Task: estimate the DFT-r2SCAN result for the 24 Ga atoms in amorphous InGaZnO4 (cooled at 270 K/ps) (defect-free, quenched sample 2) (remark: such values missed their lab check; a learned potential made the glass).
Answer: ⁷¹Ga C_Q magnitude averaged over all sites 16.2 MHz, mean gallium-71 quadrupolar coupling magnitude C_Q for the 21 atoms with 4 oxygen nearest neighbours 16.1 MHz and mean gallium-71 quadrupolar coupling magnitude C_Q for the 3 atoms with 5 oxygen nearest neighbours 17.2 MHz

Task: estimate the HSE06-D3(BJ)//r²SCAN+rVV10 result for the reaction NH2* + BuSH → SBu* + NH3 (BuSH = butanethiol) on SiO2(101) (α-cristobalite, NH2 coverage 4.9 nm⁻²) (1.63 nm² cell) (remark: r2SCAN+rVV10 missed its lab check on barriers; a higher saddle may lie on the way; the slab has a lower form; the surface is metastable, as it has a lower form).
Answer: activation barrier from the adsorbed state 0.99 eV and apparent activation energy relative to the separated reactants 0.27 eV